Simulation summary

With PET-OMAD-S (machine-learned potential), we obtain for Hg5SnSe5Te (space group Pmm2) (remark: without LO-TO splitting) a highest-frequency Γ mode without LO–TO splitting of 165 cm⁻¹.
With PET-MAD-S 1.6 (machine-learned potential), we obtain for MgInF5 (space group Immm) a GH of 41.34 GPa, an E_VRH of 107.0 GPa, a Poisson's ratio νH in the Hill approximation of 0.294, an aggregate compressional wave velocity VP of 5.899 km s⁻¹, a shear sound speed (polycrystalline) of 3.187 km s⁻¹ and a Debye temperature from elastic constants of 443.1 K.
With DFT (PBEsol), we obtain for Pt4CuZn3 (space group I4/mmm) (ε_biax = +1.5% in the (110) plane) a volume of 14.0 Å3/atom.
Calculations on WInO4 (space group Cmmm) (uniaxial [010] strain of -1%) with DFT (PBEsol) yield a volume of 12.0 Å3/atom.